Simulation summary

crystal; case; method; remark; energy of mixing from InSbTe3 and InSbSe3 as such sheets [meV/atom]
InSbSe2Te; 2D sheet; PBE; doubtful: it includes the strain energy of another functional's geometry; 24.09